Computed values

| Compound | Case | Functional | Remark | Result |
|---|---|---|---|---|
| clean MgO(100) | ligand transfer O* + SiF4 → O-SiF3* + F*, which hands F to a top Mg atom (originally bonded to 5 O), cell area 1.41 nm² | rev-vdW-DF2//r²SCAN+rVV10 | not checked against measurements; includes a rearrangement of the surface | reaction energy relative to the separated reactants 0.25 eV |
| a single In adatom on Hf(0001) | - | DFT-PBEsol | - | distance to the closest Hf atom at the energetically most favorable site 2.95 Å; adsorption height at the most stable site, measured from the clean surface's topmost atom 2.29 Å; adatom spin moment magnitude (Hirshfeld) at the preferred adsorption site 0.00 μB; energy in the hcp hollow less that in the fcc hollow -0.136 eV |